Calculated properties

Formula & Symmetry & System & Theory & Remark & Result \\
\hline
Mn$_2$FeAl$_3$ & P4/mmm & Pb on the Al site (13-fold site), 1 in every 12 substituted & TM & doubtful: it includes the strain energy of another functional's geometry & substitution energy 2.8 eV \\
YMnPdSi2 & - & (100) film, about 8 Å thick, with Re for the outermost Mn & SOGGA & - & magnetic moment 0.1 μB per atom \\
LaNiSb(11$\bar{2}$0) & P6$_3$/mmc & 8.7 Å thick & HSEsol & - & calculated smallest direct gap 0.535 eV \\
PbFe$_2$HfO$_6$(010) & Pmn2$_1$ & 11.1 Å thick & DFT-HSE06 & not the ground state & magnetic moment 1.0 μB per atom \\
CaAu$_2$Zn$_5$(100) & Immm & 9.5 Å thick & HISS & - & calculated band gap 0.0 eV \\
Zr$_6$BiSb & Pm$\bar{3}$ & Sn on the Sb site, 1 in every 8 substituted & DFT-PBEsol & - & density of states within about 0.4 eV of the Fermi level 1.314 states/eV per atom \\
HfPtTe$_4$ & P$\bar{3}$m1 & neutral Te vacancy (next to 3 Hf), 24-atom supercell & rev-vdW-DF2 & - & density of states within about 0.4 eV of the Fermi level 0.389 states/eV per atom \\
In$_3$GaTe$_4$ & R$\bar{3}$m & - & DFT-PBEsol & without LO-TO splitting & highest zone-center phonon 129 cm⁻¹ \\
Mn$_2$Al$_3$Si$_2$ & Cm & neutral Al interstitial, 35-atom supercell & DFT-r2SCAN & - & density of states within about 0.4 eV of the Fermi level 0.344 states/eV per atom; net spin moment of the cell 0.000 μB; largest spin moment on one atom 0.000 μB \\
high-pressure hexagonal Li$_2$CO$_3$ & - & neutral O interstitial, 36-atom simulation cell, with respect to the elemental phases & MACE-MPA-0+D3(BJ) (machine-learned potential) & - & formation energy 2.7 eV \\
Sr$_4$Te$_3$S & Pm$\bar{3}$m & - & PBEsol+D3(BJ) & - & bulk modulus 43 GPa \\
CoMnS$_3$(010) & P2$_1$/m & 11.4 Å thick & DFT-PBEsol & doubtful & surface energy 0.8 J/m² \\